crystal; system; method; remark; lattice thermal conductivity at 300 K (with only the defect's force-constant change) [W/(m K)]
4H-carborundum; I incorporated on the C sublattice (I_C), 4H polytype, C(h) site, q = +3, no phonon-carrier scattering, defect concentration 1×10²⁰ cm⁻³, directionally averaged; PBEsol (partly with r²SCAN force constants) + T-matrix and Boltzmann transport; "the same calculation in r2SCAN missed its lab check on dopants that give free carriers; the defect's scattering is probably a little low; from a small supercell, whose images affect the defect strongly"; 249